Formula, Symmetry, System, Method, Remark, Result
RuBiSe, P2_1/c, -, r²SCAN+rVV10, -, B0 123 GPa
Ba2HoB2O6Cl, P2_1/m, "start: r²SCAN, carriers: holes", "G0W0 from r²SCAN, with spin-orbit coupling where it matters, at 300 K", without spin-orbit coupling, p-type DOS effective mass md* at the G₀W₀ level 3.51 mₑ
CaFe2O4-type La2BaO4 (001) surface, -, -, r²SCAN+rVV10, -, energy of adsorption of H2O using the density functional chosen for this attempt -1.15 eV
ScGa(PO4)2, Pmc21, -, r²SCAN+U, -, average volume per atom 11.7 Å³/atom
NbIn, I4/mmm, -, r²SCAN+rVV10, -, crystal elongation from the Wulff construction 1.18; flatness of the Wulff construction 1; Wulff area ratio A_{hkl}/A_total for the dominant form 20 %; weighted surface energy of the Wulff shape 1.599 J/m2; formation energy E_f of 5 nm NPs 0.210 eV per atom; sphericity (Wulff construction) 0.96
MoTl2OF5, I4mm, -, HSE06+D3, -, average volume per atom 20.1 Å³/atom
Sm2Rh3Zn, R-3m, (01-12) surface, r2SCAN, -, workfunction 3.50 eV
Ti2Si, I4/mcm, -, r2SCAN, -, average volume per atom 15.4 Å³/atom